Calculated properties

Calculations on ordered Rb0.5Na0.25Li0.25Br [P4mm] with LDA (remark: doubtful: it includes the strain energy of another functional's geometry) yield an E_mix (ref. RbLiBr2 and RbNaBr2, both P4/nmm) of 3.342 meV atom⁻¹.